DFT results

According to HISS, interstitial H near the a-HfO₂/a-InGa₃Zn₂O₈ interface (0.6 Å deep in the amorphous InGa₃Zn₂O₈ measured from interface #2, number of bonds: 1 to O for charge +1 e, 1 to Ga and 1 to Hf for charge -1 e) (remark: one site in one model; a metastable level in HSE06; the same calculation in HSE06 missed its lab check) has a transition level above valence band of amorphous InGa3Zn2O8 (0/-1) of 1.68 eV.
According to TASK, interstitial H near the a-Al₂O₃/a-InGa₃Zn₂O₈ interface (2.6 Å inside a-Al₂O₃ from interface 1, coordinated by 1 O (q = +1) or 1 Al (q = -1)) (remark: one site in one model; a metastable level in HSE06; the same calculation in HSE06 missed its lab check) has a transition level above valence band of amorphous InGa3Zn2O8 (0/-1) of 1.35 eV.